Computed values

1. ferroelectric Pca2_1 Hf₀.₅Zr₀.₅O₂(001) film sandwiched between W(110) electrodes under short-circuit conditions, 8 cation planes thick, ordered alloy, bcc W strained to fit the film, abrupt single-domain model, polarization counted from cubic fluorite, with Zr in place of all the outermost cations at its top interface: PBEsol with a finer k-mesh on r2SCAN+rVV10 geometries (remark: not checked against measurements) up-polarity energy with respect to down polarity -0.01 J/m²
2. MFM capacitor at V = 0 (film: Pca21 Hf₀.₅Zr₀.₅O₂ (001), both electrodes: TiN (111) with Ti termination), 8 cation planes thick, ordered alloy, rock-salt TiN strained to fit the film, abrupt single-domain model, polarization counted from cubic fluorite, with Pt in place of the metal of the electrode's first plane at its top interface: PBEsol with a finer k-mesh on r2SCAN+rVV10 geometries (remark: not checked against measurements; an electrode reconstructed) up-polarity energy with respect to down polarity -2.00 J/m²
3. a shorted capacitor of polar (Pca21) Hf0.5Zr0.5O2 (001) between RuAl(110) electrodes, 8 cation planes thick, ordered alloy, CsCl-type RuAl strained to fit the film, abrupt single-domain model, polarization counted from cubic fluorite, with 1 O removed for each outermost cation at its top interface: PBEsol on r2SCAN+rVV10 geometries (remark: not checked against measurements) up-polarity energy with respect to down polarity 0.42 J/m²